Simulation summary

r2SCAN+SOC gives the (001) surface plane of Ni4ScAs2 (P42/mnm) (9.3 Å film) a work function of 4.52 eV.